YAgSe$_{2}$ (100) surface (P$\bar{4}$2$_{1}$m, No. 113), 9.9 Å thin film / DFT-PBEsol / specific surface energy: 0.60 J/m²
Y$_{3}$C$_{2}$ (11$\bar{2}$0) surface (R$\bar{3}$m, No. 166), 9.0 Å thin film / r2SCAN+SOC / specific surface energy: 1.57 J/m²
ScPtGaAl (110) surface (Cmc2$_{1}$, No. 36), 11.5 Å thin film / hybrid DFT (HSE06) (remark: doubtful: it includes the strain energy of another functional's geometry) / specific surface energy: 1.93 J/m²
Hg$_{2}$Zn$_{2}$SeTe$_{3}$ (11$\bar{2}$0) surface (P3m1, No. 156), 6.6 Å thin film / DFT-PBEsol / specific surface energy: 0.21 J/m²